Simulation summary

PBE predicts that Ba<sub>2</sub>MnHgS<sub>4</sub> (barium manganese mercury sulfide) (#123) (antiferromagnetic order between adjacent (001) planes) (remark: doubtful) has an average DOS within approximately ±0.4 eV of the Fermi level of 0.242 states/eV per atom.

PBE gives ordered W<sub>0.375</sub>Mo<sub>0.625</sub>N (#156) ((0001) in-plane biaxial strain of +3%, no out-of-plane cell relaxation) (remark: doubtful: the average over energy may be far from the value at the Fermi level itself, and can even change the other way) an average DOS within approximately ±0.4 eV of the Fermi level of 0.400 states/eV per atom.

PBEsol predicts that Au<sub>2</sub>Ni<sub>2</sub>Pd<sub>2</sub>InGe (#156) (remark: doubtful) has an average DOS within approximately ±0.4 eV of the Fermi level of 0.780 states/eV per atom.

r2SCAN predicts that HfW2Mo3N6 (P-3m1) has an average DOS within approximately ±0.4 eV of the Fermi level of 0.374 states/eV per atom.

PBEsol predicts that Zr5CuSn3 (P63/mcm) (-1.5% uniaxial strain along [0001]) has an average DOS within approximately ±0.4 eV of the Fermi level of 0.757 states/eV per atom, an E<sub>strain</sub> of 3.012 meV/atom and a uniaxial stress (tension positive) of -3.100 GPa.

LDA predicts that YScNi2Ga10 (Pmmm) has an average DOS within approximately ±0.4 eV of the Fermi level of 0.362 states/eV per atom.

PBEsol gives In<sub>3</sub>B<sub>5</sub>As<sub>8</sub> (#6) an average DOS within approximately ±0.4 eV of the Fermi level of 0.257 states/eV per atom.

LDA predicts that the Mo-Cu compound MoCu<sub>5</sub> (#167) ((0001) in-plane biaxial strain of +3%, no out-of-plane cell relaxation) has an average DOS within approximately ±0.4 eV of the Fermi level of 0.819 states/eV per atom, an E<sub>strain</sub> of 27.46 meV/atom and a ⟨σ<sub>∥</sub>⟩ (tension positive) of 11.65 GPa.